According to r2SCAN meta-GGA, SnAuTi6 (Pm-3) has a d_NN(Ti–Ti) of 2.51 angstrom, a nearest-neighbour bond length d(Ti–Au) of 2.87 angstrom and a nearest-neighbour bond length d(Ti–Sn) of 2.90 angstrom.

According to r²SCAN+rVV10, UBaLiTe3 (Cmcm) has a nearest-neighbour bond length d(Li–Te) of 2.76 angstrom, a nearest-neighbour bond length d(U–Te) of 3.14 angstrom and a nearest-neighbour bond length d(Ba–Te) of 3.47 angstrom.

According to r2SCAN meta-GGA, Sc3GaAl2 (P4/mmm) has a nearest-neighbour bond length d(Sc–Ga) of 2.89 angstrom and a nearest-neighbour bond length d(Sc–Al) of 2.91 angstrom.

According to r2SCAN meta-GGA, CuMg3Y3Si2 (P-62m) has a nearest-neighbour bond length d(Mg–Cu) of 2.75 angstrom, a nearest-neighbour bond length d(Mg–Si) of 2.78 angstrom and a nearest-neighbour bond length d(Y–Cu) of 2.99 angstrom.

At the r2SCAN meta-GGA level, La8Zn (I4/mmm) shows a nearest-neighbour bond length d(La–Zn) of 3.38 angstrom and a d_NN(La–La) of 3.49 angstrom.

At the r²SCAN+rVV10 level, SnAg2Tl2Te4 (Fmm2) shows a nearest-neighbour bond length d(Ag–Te) of 2.76 angstrom, a nearest-neighbour bond length d(Sn–Te) of 2.77 angstrom and a nearest-neighbour bond length d(Tl–Ag) of 3.49 angstrom.

According to r2SCAN meta-GGA, Al2Zn15La2 (R-3m) has a d_NN(Zn–Zn) of 2.58 angstrom, a d_NN(Al–Al) of 2.61 angstrom and a nearest-neighbour bond length d(La–Al) of 3.14 angstrom.

According to r2SCAN meta-GGA, Fe3Si (Fm-3m) has a d_NN(Fe–Fe) of 2.43 angstrom and a nearest-neighbour bond length d(Fe–Si) of 2.43 angstrom.

According to r²SCAN+rVV10, Na2N2H18B12 (P-3m1) has a nearest-neighbour bond length d(N–H) of 1.02 angstrom, a nearest-neighbour bond length d(B–H) of 1.19 angstrom and a nearest-neighbour bond length d(Na–H) of 2.36 angstrom.

According to r²SCAN+rVV10, C14H18Br2I2N2 (P-1) has a nearest-neighbour bond length d(C–H) of 1.08 angstrom, a nearest-neighbour bond length d(C–N) of 1.35 angstrom, a nearest-neighbour bond length d(N–I) of 2.30 angstrom and a nearest-neighbour bond length d(I–Br) of 2.72 angstrom.

At the r²SCAN+rVV10 level, KRb2CsI4 (P2/m) shows a nearest-neighbour bond length d(Rb–I) of 3.59 angstrom, a nearest-neighbour bond length d(K–I) of 3.61 angstrom and a nearest-neighbour bond length d(Cs–I) of 3.74 angstrom.

According to r²SCAN+rVV10, YbLiCs2At6 (Fm-3m) has a nearest-neighbour bond length d(Li–At) of 2.99 angstrom, a nearest-neighbour bond length d(Yb–At) of 3.08 angstrom and a nearest-neighbour bond length d(Cs–At) of 4.30 angstrom.

According to r2SCAN meta-GGA, Zn5Pd4Rh (P4/mmm) has a nearest-neighbour bond length d(Rh–Zn) of 2.58 angstrom and a nearest-neighbour bond length d(Pd–Zn) of 2.61 angstrom.

At the r²SCAN+rVV10 level, C16H12I2N4O2 (P-1) shows a nearest-neighbour bond length d(H–O) of 1.01 angstrom, a nearest-neighbour bond length d(C–H) of 1.08 angstrom, a d_NN(N–N) of 1.25 angstrom, a nearest-neighbour bond length d(C–O) of 1.33 angstrom, a nearest-neighbour bond length d(C–N) of 1.34 angstrom and a d_NN(C–C) of 1.38 angstrom.

According to r²SCAN+rVV10, Mo3WTe2Se6 (P-6m2) has a nearest-neighbour bond length d(Mo–Se) of 2.54 angstrom, a nearest-neighbour bond length d(W–Se) of 2.54 angstrom and a nearest-neighbour bond length d(Mo–Te) of 2.69 angstrom.

At the r²SCAN+rVV10 level, K3Cu2NpCl9 (C2/m) shows a nearest-neighbour bond length d(Cu–Cl) of 2.37 angstrom, a nearest-neighbour bond length d(Np–Cl) of 2.65 angstrom and a nearest-neighbour bond length d(K–Cl) of 3.25 angstrom.

At the r2SCAN meta-GGA level, YbMnGe (P-62m) shows a nearest-neighbour bond length d(Mn–Ge) of 2.69 angstrom and a nearest-neighbour bond length d(Yb–Ge) of 2.95 angstrom.

At the r2SCAN meta-GGA level, InSc4SiC2 (P-6m2) shows a nearest-neighbour bond length d(Sc–C) of 2.27 angstrom, a nearest-neighbour bond length d(Sc–Si) of 2.92 angstrom and a nearest-neighbour bond length d(Sc–In) of 3.27 angstrom.

At the r2SCAN meta-GGA level, GaAuMg (F-43m) shows a nearest-neighbour bond length d(Au–Ga) of 2.68 angstrom and a nearest-neighbour bond length d(Mg–Au) of 2.68 angstrom.

At the r2SCAN meta-GGA level, Ta4MnSe8 (F-43m) shows a nearest-neighbour bond length d(Mn–Se) of 2.49 angstrom and a nearest-neighbour bond length d(Ta–Se) of 2.53 angstrom.

At the r2SCAN meta-GGA level, Cu3Ni (R-3m) shows a d_NN(Cu–Cu) of 2.44 angstrom and a d_NN(Ni–Ni) of 2.44 angstrom.

According to r2SCAN meta-GGA, Ba3Pd2Ga9 (Immm) has a nearest-neighbour bond length d(Pd–Ga) of 2.53 angstrom, a d_NN(Ga–Ga) of 2.67 angstrom and a nearest-neighbour bond length d(Ba–Ga) of 3.37 angstrom.

According to r²SCAN+rVV10, Tl3Np3TiS8 (R-3m) has a nearest-neighbour bond length d(Ti–S) of 2.51 angstrom, a nearest-neighbour bond length d(Np–S) of 2.75 angstrom and a nearest-neighbour bond length d(Tl–S) of 3.17 angstrom.

At the r2SCAN meta-GGA level, Ir3Co3Nb2 (Pmmm) shows a nearest-neighbour bond length d(Co–Ir) of 2.61 angstrom and a nearest-neighbour bond length d(Nb–Co) of 2.61 angstrom.